Compound & System & Functional & Remark & Result \\
\hline
H$_{2}$ adsorbed on the Ru(10$\bar{1}$5) surface with 2.4 preadsorbed acetylacetonate ligands per nm² & 1.69 nm² cell, acac: acetylacetonate & optB88-vdW//rev-vdW-DF2 & the same calculation in rev-vdW-DF2 missed its lab check on clean surfaces; it may split as it lands; the clean surface's cell may differ in width & change in adsorption energy from the clean surface (positive if weaker) 0.10 eV \\
polar Pca2₁ phase of ZrO$_{2}$ with 3.12 cat.% Ba and 3.12 cat.% Mo & 0 GPa, one Zr$_{30}$BaMoO$_{64}$ quasirandom supercell, spatially uniform +P to −P switching, tetragonal pathway & r2SCAN+rVV10 & - & mean travel of the anions relative to the cations 0.565 Å; effective charge of an anion over its travel -1.96 e \\
aqueous oxidation of the Si-Ge bond of SiH2-Ge on an edge of a ten-atom cage cut from silicon and capped with H, as on a (100) face, with Si elsewhere (a cluster model of SiGe) by HO2⁻ & multistep oxidation in 1 M etchant with 3 extra explicit solvent waters & LC-ωPBE-D3(BJ)/SMD//B3LYP-D4 & this method missed its lab check & Gibbs energy of the reactant complex relative to the separated reactants (25 °C) 16.1 kJ/mol; Gibbs energy of the first transition state relative to the separated reactants (Si-O forms, 25 °C) 45.1 kJ/mol; Gibbs energy of the intermediate relative to the separated reactants (adduct, 25 °C) 28.0 kJ/mol; Gibbs energy of the second transition state relative to the separated reactants (Ge-O forms, Si-Ge breaks and O-O breaks, 25 °C) 82.4 kJ/mol; Gibbs energy of the product complex relative to the separated reactants (25 °C) -370.7 kJ/mol \\
gaseous InBr2I & name: dibromoiodoindium & G0W0@ωB97X-D3(BJ)//ωB97X-D3(BJ) & - & binding energy of occupied level 1 (counted from the highest, with levels of like energy grouped) 10.4 eV \\